formula	space group	system	theory	remark	result
BaCdS2	R-3m	-	PBEsol	-	theoretical band gap 2.2 eV
MgLuScIn	F-43m	-	AM05	-	density of states within about 0.2 eV of the Fermi level 0.751 states/eV per atom; mean Fermi velocity 3.030 10⁵ m/s
Ge2STeSe2	Cm	-	HSE06+D3(BJ)	-	theoretical smallest direct gap 1.528 eV
In2Ga2SSe3	Pm	-	LDA	-	volume 25 Å³ per atom
AgGeSeS2	C2/m	+3% biaxial strain in the (001) plane	rVV10	without LO-TO splitting	highest zone-center phonon frequency 362 cm⁻¹
Y2HfO5	C2/c	-	r2SCAN	without LO-TO splitting	highest zone-center phonon frequency 717 cm⁻¹
CaAg2Se2	P-3m1	-	LDA	-	mean electron effective mass 0.08 electron masses
Pb4SnSe3Te2	R3m	-	r2SCAN	-	lowest optical phonon at the zone centre (negative if imaginary) -37.98 cm⁻¹
Al3PAs2	I-4m2	-2% biaxial strain in the (001) plane	M05-2X	-	theoretical band gap 4.1 eV
Na2ThBr2I4	C2/m	-	DD-r2SCANH+SOC	-	theoretical band gap 5.5 eV
Bi2S2Se	Immm	-	vdW-DF3-opt2	without LO-TO splitting	highest zone-center phonon frequency 209 cm⁻¹
SrAl2S2Se2	Cccm	-	PBEsol	-	bulk modulus 37 GPa